With PBEsol on HSE06 geometries, we obtain for a missing P atom complexed with an interstitial H atom in zinc-blende gallium monophosphide (charge -1, spin 1/2, about Cs symmetry, nucleus: P with 4 Ga at 2.35 to 2.39 Å, 2.39 Å from the atom with the most spin, mean of 2 alike) (remark: the isotropic part lacks core polarization; in a test radical the isotropic part was over 25% off the all-electron value) an isotropic ³¹P hyperfine coupling a of 95.9 MHz and an axial ³¹P hyperfine coupling b (A∥ = a + 2b) of 14.1 MHz.